Crystal & Symmetry & Method & Result \\
\hline
Co$_2$O$_3$Sc$_2$Se$_2$ & Immm & r2SCAN+U & net magnetic moment 0.00 μB per atom \\
AuFe$_2$GaTe$_4$ & I$\bar{4}$2m & HSE & calculated band gap 1.54 eV \\